Computed values

Q: What does perturbation theory (r²SCAN) give for KGaSbH (space group P3m1) (temperature: 300, bands: hse06, carriers: electrons, doping: 19)?
A: The ion-clamped dielectric constant passed to AMSET is 8.0.

Q: What does perturbation theory (r²SCAN) give for SnGeP₄ (space group Pnma, orthorhombic) (temperature: 300, bands: hse06, carriers: holes, doping: 19)?
A: The ion-clamped dielectric constant passed to AMSET is 9.6.

Task: estimate the perturbation theory (r²SCAN) result for antiperovskite BiSr₃N.
Answer: ion-clamped dielectric constant passed to AMSET 9.3

Q: What does perturbation theory (r²SCAN) give for TaCuRb₂S₄ (space group Fddd, orthorhombic) (temperature: 300, bands: hse06, carriers: holes, doping: 19)?
A: The ion-clamped dielectric constant passed to AMSET is 3.9.

Q: What does perturbation theory (PBEsol) give for thulium oxysulfide (Tm₂O₂S) (space group P3̄m1, trigonal)?
A: The ion-clamped dielectric constant passed to AMSET is 5.2.

Q: What does perturbation theory (r²SCAN) give for GaCuI₄ (space group I4̄, tetragonal) (temperature: 300, bands: hse06, carriers: holes, doping: 19)?
A: The ion-clamped dielectric constant passed to AMSET is 4.9.

Task: estimate the perturbation theory (r²SCAN) result for PtPdSeBr₂ (space group Cm, monoclinic) (temperature: 300, bands: hse06, carriers: electrons, doping: 19).
Answer: ion-clamped dielectric constant passed to AMSET 8.5

Q: What does perturbation theory (r²SCAN) give for wolframite InTaO4 (space group P2/c) (temperature: 300, bands: hse06, carriers: holes, doping: 19)?
A: The ion-clamped dielectric constant passed to AMSET is 4.5.

Task: estimate the perturbation theory (r²SCAN) result for MgLi₄SeS₂ (space group R3m, rhombohedral) (temperature: 300, bands: hse06, carriers: holes, doping: 19).
Answer: ion-clamped dielectric constant passed to AMSET 4.2

Task: estimate the perturbation theory (r²SCAN) result for GaRbSbH (space group P3m1, trigonal) (temperature: 300, bands: hse06, carriers: electrons, doping: 19).
Answer: ion-clamped dielectric constant passed to AMSET 8.1

Task: estimate the perturbation theory (r²SCAN) result for Na2ZrS3 (space group C2/m) (temperature: 300, bands: hse06, carriers: holes, doping: 19).
Answer: ion-clamped dielectric constant passed to AMSET 5.5

Q: What does perturbation theory (r²SCAN) give for Sr2ZnN2 (space group I4/mmm) (temperature: 300, bands: hse06, carriers: holes, doping: 19)?
A: The ion-clamped dielectric constant passed to AMSET is 5.6.